Calculated properties

[DFT-HSE06] α-alumina (space group R-3c), (V(Al) + Ge(Al)) complex, charge +1, spin 3/2, about C3 symmetry, nucleus: Al with 6 O at 1.79 to 2.04 Å, 1.94 Å from the atom with the most spin, mean of 3 alike (remark: a state with opposed spins is lower; the ground state is unsure; the isotropic part lacks core polarization): principal ²⁷Al hyperfine value (smallest in size) = -4.61 MHz, principal ²⁷Al hyperfine value (middle in size) = -5.89 MHz, principal ²⁷Al hyperfine value (largest in size) = -6.12 MHz
[DFT-HSE06] wurtzite aluminum nitride (space group P63mc), N(Al) defect, charge -2, spin 1, about Cs symmetry, nucleus: Al with 4 N at 1.88 to 1.90 Å, 5.41 Å from the atom with the most spin, mean of 2 alike (remark: rough, as it's sensitive to the k-mesh; the isotropic part lacks core polarization): principal ²⁷Al hyperfine value (smallest in size) = 2.96 MHz, principal ²⁷Al hyperfine value (middle in size) = 3.17 MHz, principal ²⁷Al hyperfine value (largest in size) = 3.70 MHz